Calculated properties

When the (100) surface of ErMn2Ge2 (space group I4/mmm) (3.9 Å film) is calculated with r2SCAN (remark: doubtful), the WF is 4.00 eV.
When the (110) surface plane of MgPtNiAl (space group No. 216) (thickness t = 4.3 Å) is calculated with HSE06, the WF is 4.04 eV.
When a (010)-oriented film of Sc<sub>5</sub>HfZn<sub>6</sub> (≈14-Å-thick layer, film plane {110} in the underlying cubic frame) is calculated with SOGGA, the WF is 3.83 eV.
When the (100) surface of FeTi2Si2 (space group P4/mbm) (12.0 Å film) is calculated with BEEF-vdW, the WF is 4.27 eV.
We ran r²SCAN+SOC on the (101) surface of PtAu4 (space group I4/m) (6.9 Å film) and found that its WF is 5.26 eV.
We ran r²SCAN+D3(BJ)-ATM on the (110) surface plane of SrRhAuGa<sub>2</sub> (space group No. 129) (thickness t = 6.5 Å) and found that its WF is 3.60 eV.
When the (010) surface plane of ZrCoSi (space group No. 62) (thickness t = 7.6 Å) is calculated with PBEsol, the WF is 4.28 eV.
When the (110) surface plane of half-Heusler HfRuSb (thickness t = 13.2 Å) is calculated with PBEsol, the WF is 4.11 eV.